Computed values

Calculations on O₄SiTl₄ in I-4 with HSE06 under pressure (with r2SCAN's cells and pressures) yield a HSE06 minimum direct gap deformation potential dE_g^dir/d ln V of 3.93 eV.
With HSE06 under pressure (with r2SCAN's cells and pressures), we obtain for CdK₂P₂Rb₄Te in R-3m a HSE06 minimum direct gap deformation potential dE_g^dir/d ln V of -2.77 eV.
With HSE06 under pressure (with r2SCAN's cells and pressures), we obtain for AsCu₃O₄ in I-42m a HSE06 minimum direct gap deformation potential dE_g^dir/d ln V of 0.35 eV.
With HSE06 under pressure (with r2SCAN+rVV10's cells and pressures), we obtain for Cs2TlErBr6 in P21/c (remark: 4f levels left out) a HSE06 minimum direct gap deformation potential dE_g^dir/d ln V of 2.98 eV.